DFT results

With rev-vdW-DF2, we obtain for the surface reaction SiH2OC(CH3)(CHC(CH3)(O))_ads → acac_ads + SiH2_ads on Rh(100) (acac: acetylacetonate) (remark: the saddle is mainly another motion than the bond's breaking; a reactant or product has no intact minimum; further bonds break past the saddle) a O-Si distance in the transition state (breaking bond) of 1.79 Å, a magnitude of the transition state's imaginary frequency (rigid slab) of 117 cm-1, a net Bader charge on the adsorbate in the transition state of -0.15 e and a zero-point correction to the forward barrier of -0.04 eV.